When the reaction Ru(cymene)(chd·H)* + H2 → Ru(chd·H)(H2)* + cymene (with further changes of bonds) on methylated amorphous SiO2 (a model of SiOCH), with 2.8 Si-CH3 and 1.4 OH per nm², carrying the product of O-H* + Ru(cymene)(chd) → O-Ru(cymene)(chd·H)* (surface cell area 1.45 nm², p = 10 Pa) is calculated with transition-state theory on HSE06-D3(BJ)//r2SCAN+rVV10 (remark: not checked against measurements; a lower path may exist; one patch of a glass that a learned potential made; other bonds change too; the slab may have a lower form; with estimated vibrations), the log10 of the net rate per site in s⁻¹, ignoring competing reactions (150 °C) is -12.9, the log10 of the net rate per site in s⁻¹, ignoring competing reactions (250 °C) is -9.7, the log10 of the net rate per site in s⁻¹, ignoring competing reactions (350 °C) is -7.6 and the log10 of the net rate per site in s⁻¹, ignoring competing reactions (450 °C) is -6.0.